α-cristobalite SiO2(101) surface with 4.9 single silanol groups per nm², band of the antisymmetric C-H stretch of CH3 bonded to N (the 3rd highest in wavenumber of 3 such; one mode per cell) at the reacting site after the step Hf-O-H* + SiH(NMe2)3 → Hf-O-SiH(NMe2)2* + HNMe2 (earlier: HfCl4 binds at O-H and loses Cl as HCl, then H2O replaces the grafted group's Cl with OH, releasing HCl (three times)), 1.6 nm² cell; rev-vdW-DF2 (remark: the product may have lower forms); average length of the bonds undergoing the stretching vibration 1.107 Å